Computed values

Crystal & Space group & Functional & Remark & Result \\
\hline
Ag2SSe3SnSr & P1, triclinic & r2SCAN+rVV10 and r2SCAN & - & maximum squared thickness-shear coupling factor 3.6 %; maximum effective transverse piezoelectric coefficient e_31,f 0.44 C/m²; maximum energy harvesting figure of merit 1.2 GPa \\
Lu11O24Y5 & C2, monoclinic & r2SCAN & signs depend on the cell's orientation & piezoelectric coefficient e14 0.00 C/m²; piezoelectric coefficient e16 -0.02 C/m²; piezoelectric coefficient e21 -0.02 C/m²; piezoelectric coefficient e22 -0.01 C/m²; piezoelectric coefficient e23 -0.02 C/m²; piezoelectric coefficient e25 0.00 C/m² \\